Computed values

When the reaction SiOH* → OH* + Si* on Ru(10-11) is calculated with RPBE//rev-vdW-DF2, the activation barrier from the adsorbed reactant is 1.50 eV.
When the reaction MoO(OH)I2* → MoO2I2* + H* on Mo(111) is calculated with rev-vdW-DF2 (remark: this method missed its lab check; the barrier may be far too high, as the path may not begin at the reactant's lowest pose), the activation barrier from the adsorbed reactant is 1.78 eV.
When the reaction SiCH3* → CH3* + Si* on Si-terminated ZrSi2(021) (axes c < a < b) is calculated with optB88-vdW//rev-vdW-DF2 (remark: the same calculation in rev-vdW-DF2 missed its lab check), the activation barrier from the adsorbed reactant is 1.65 eV.
We ran RPBE//rev-vdW-DF2 on CH3NH2* → CH2NH2* + H* on Co(0001) and found that its activation barrier from the adsorbed reactant is 1.21 eV and its energy of the transition state relative to the gas-phase reactant is 0.83 eV.
We ran RPBE//rev-vdW-DF2 on SiH2I(ads) → SiHI(ads) + H(ads) on Ni-terminated δ-Ni2Si(100) (axes b < a < c) (remark: a pose with a barely broken bond is lower) and found that its activation barrier from the adsorbed reactant is 0.50 eV.
When CCHCHC(ads) → CHCHC(ads) + C(ads) on Ir(211) is calculated with r2SCAN+rVV10//rev-vdW-DF2 (remark: the same calculation in rev-vdW-DF2 missed its lab check; a much lower path may exist), the activation barrier from the adsorbed reactant is 1.11 eV.
We ran r2SCAN+rVV10//rev-vdW-DF2 on the surface reaction cyclo[CH(O)CH2CHCHCHCH](ads) → cyclo[CH(O)CHCHCHCHCH](ads) + H(ads) on Rh(111) (remark: the same calculation in rev-vdW-DF2 missed its lab check; the saddle is mainly another motion than the bond's breaking; the slab's lower magnetic state isn't used) and found that its activation barrier from the adsorbed reactant is 0.44 eV.
We ran optB88-vdW//rev-vdW-DF2 on C2H4(ads) → 2 CH2(ads) on NiSi2(111) with Si termination (remark: the same calculation in rev-vdW-DF2 missed its lab check; the barrier may be too low, as DFT didn't follow the whole path) and found that its activation barrier from the adsorbed reactant is 1.69 eV and its energy of the transition state relative to the gas-phase reactant is 0.55 eV.
We ran RPBE//rev-vdW-DF2 on the reaction Ti(N(CH3)2)4* → Ti(CH3NCH2)(N(CH3)2)3* + H* on Al-terminated γ-TiAl(110) (remark: DFT didn't follow the whole path; the reactant is unbound in this method, so this means little) and found that its activation barrier from the adsorbed reactant is 1.49 eV.
We ran RPBE//rev-vdW-DF2 on SiH2CH3* → SiHCH3* + H* on the Si-terminated TaSi2(10-12) surface (remark: further bonds break past the saddle) and found that its activation barrier from the adsorbed reactant is 0.07 eV.
When the reaction Mo(N(CH3)2)4* → Mo(N(CH3)2)3* + N(CH3)2* on Mo/N-terminated β-Mo2N(001) is calculated with optB88-vdW//rev-vdW-DF2 (remark: the same calculation in rev-vdW-DF2 missed its lab check), the activation barrier from the adsorbed reactant is 0.14 eV and the energy of the transition state relative to the gas-phase reactant is -3.97 eV.
We ran RPBE//rev-vdW-DF2 on the elementary step *HCl → *Cl + *H on the Co/Si-terminated (100) surface of CoSi and found that its activation barrier from the adsorbed reactant is 0.11 eV and its energy of the transition state relative to the gas-phase reactant is 0.07 eV.